ZnCa4O5 (space group I4/mmm, no. 139) by DFT (PBEsol) (remark: doubtful) -> hole effective mass (harmonic mean over directions) 1.849 m_e
Ge3N4 (space group P31c, no. 159), ε_[0001] = +3.6%, uniaxial by DFT (PBEsol) -> average lateral strain -0.890 %
SnHfCs4Cl12 (space group R-3m, no. 166), -1.5% (10-10) biaxial strain by PET-OMat-S (machine-learned potential) -> strain energy E_s 0.774 meV per atom, average in-plane normal stress (+ tensile, − compressive) -0.246 GPa
InF3 (space group R-3c, no. 167), 10 GPa by AM05 -> lowest zone-centre optic mode frequency (negative when imaginary) -31.26 cm⁻¹